## In diffusion along the coincidence interface of Cu(111) with Si-terminated 3C-SiC(111), matched at 13:9 surface cells, rotated by 13.9°, SiC strained by -1.4% and -1.4%
PBEsol results
remark: the same calculation in r2SCAN missed its lab check; an idealized interface
migration barrier of the pair of substitutional In and a vacancy on Cu sites (along [-101]): 0.78 eV
migration barrier of the pair of substitutional In and a vacancy on Cu sites (along [1-21]): 0.78 eV